Computed values

When LaH2 (Fm-3m) is measured, the formation enthalpy is -49.7 kcal/mol (dissociation pressure). Calculations on fluorite-type LaH2 (Fm-3m) with BEEF-vdW yield a ΔH_f of -0.59 eV atom⁻¹.